DFT results

* α-B2O3 (01-11) surface (P3121, trigonal): PET-MAD non-dissociative H2O adsorption energy for structures optimised and evaluated with a machine-learning interatomic potential -1.08 eV